Cu3AuBr4 (space group I4/mmm) | DFT-PBE | energy of formation -0.1 eV per atom
Ga2NSb (space group P3m1) | PET-OMAD-S (machine-learned potential) | energy of formation -0.1 eV per atom